HfTi3Ru2Pt2Sb4 (C2)
functional: SevenNet-l3i5 (machine-learned potential)
transverse acoustic velocity vT in polycrystalline form: 2.070 km/s
Debye temperature ΘD from the average sound velocity: 255.1 K

rutile iridium dioxide, +2% [110] uniaxial strain, lateral dimensions fixed
functional: r²SCAN
mean nearest-neighbour distance: 1.975 Å
shortest Ir–X distance (X in the first shell): 1.957 Å
maximum first-shell Ir–neighbour separation r_max: 2.011 Å

TiNi2 (Fd-3m), uniaxially strained by +0.8% along [001]
functional: HSE
DOS within ~0.2 eV of EF: 0.542 states/eV per atom
E(ε) − E(0): 0.552 meV per atom
σ (uniaxial, tension positive): 1.806 GPa

AsTaO4 (Cmc21)
functional: GGA-PBEsol
mean atomic volume: 13 Å^3/atom

SnZrGe2O7 (C2)
functional: mTASK
remark: doubtful
hole conductivity effective mass (directional harmonic mean): 2.100 m₀

KAuH3 (I4/mmm)
functional: GGA-PBEsol
formation enthalpy: -0.2 eV atom⁻¹

scandium aluminate (R3c)
functional: r²SCAN
remark: doubtful
me*: 2.77 m₀

Pb2Hg4STe5 (P3m1)
functional: SOGGA
mean atomic volume: 35 Å^3/atom

Ta3WV4Ge4 (I4mm)
functional: MACE-MPA-0 (machine-learned potential)
remark: doubtful: the cell and its end members may not have kept one structure
mixing enthalpy with respect to P4/nmm TaVGe and P4/nmm WVGe: 4.576 meV per atom

InAl5AsSb5 (P3m1)
functional: HSE
calculated band gap: 1.2 eV

Au2AgSn2 (P-3m1), in the Pd2AgSn2 lattice
functional: DFT-LDA
calculated band gap: 0.0 eV

NaCaLuH6 (P-6), at 10 GPa
functional: PET-OMat-S (machine-learned potential)
remark: without LO-TO splitting
maximum zone-center phonon frequency (no LO-TO splitting): 1385 cm-1

TaRu3Al2 (P4/mmm)
functional: HSE
remark: without LO-TO splitting
maximum zone-center phonon frequency (no LO-TO splitting): 386 cm-1

ZnY3C (Pm-3m)
functional: MACE-MPA-0 (machine-learned potential)
formation enthalpy: -0.3 eV atom⁻¹

rocksalt barium monoxide, -2.4% equibiaxial strain in (001)
functional: DSH
calculated band gap: 4.5 eV
expt.: unstrained BaO (Fm-3m): band gap 3.8 eV

SrAl2Se4 (Cccm)
functional: HSE12
calculated band gap: 4.4 eV